{"formula": "[Co(NH2OH)(OH)(H2O)4]⁺(aq)", "case": "octahedral, quartet, ligand bound by 1 amine N, protonated at O on N; ligand, in any protonation state: hydroxylamine", "xc": "B3LYP-D4/C-PCM with 12 explicit outer waters", "Co–N(ligand amine) distance (mean) [Å]": 2.182, "average Co–O(hydroxide) bond length [Å]": 2.057, "mean bond length ⟨Co–Ow⟩ [Å]": 2.170, "count of donated hydrogen bonds to outer-sphere water": 9, "nHB accepted from outer-shell waters": 5}
{"formula": "aqueous [Co(CH5N)(H2O)5]²⁺", "case": "octahedral, quartet, ligand bound by 1 amine N; ligand, in any protonation state: methylamine", "xc": "B3LYP-D4/C-PCM with 12 explicit outer waters", "Co–N(ligand amine) distance (mean) [Å]": 2.132, "mean bond length ⟨Co–Ow⟩ [Å]": 2.164, "count of donated hydrogen bonds to outer-sphere water": 10, "nHB accepted from outer-shell waters": 4}